Q: What does r2SCAN give for CuRbO [I4/mmm]?
A: The ΔH_f is -1.06 eV per atom.

Task: estimate the r2SCAN+rVV10 result for K3YF6 [P21/c].
Answer: B_0 37 GPa

Q: What does r2SCAN give for Co2N [Pnnm]?
A: The relative mass increase Δm/m_0 for the first S uptake step is 48.6 %.

Q: What does r2SCAN+U give for SnNi2O4 [Fd-3m]?
A: The D_calc is 6.38 g/cm^3 and the ΔE vs. competing phases is 65 meV/atom.